DFT results

SiC (F-43m), Ga on Si's site at the extrinsic stacking fault on (111), charge -1 | r2SCAN (remark: not checked against measurements) | segregation energy (on the site nearest the fault plane, negative if bound, from the side of the polar fault on which the guest's energy is lower): 0.098 eV | segregation energy (on the lowest site near the fault, negative if bound, from the side of the polar fault on which the guest's energy is lower): -0.020 eV
Ru (P6₃/mmc), Al substituting for Ru at the unstable stacking fault for 1/3[1̄21̄0] slip on (101̄0) | r2SCAN (remark: not checked against measurements) | segregation energy (on the site nearest the fault plane, negative if bound): -0.344 eV | segregation energy (on the lowest site near the fault, negative if bound): -0.591 eV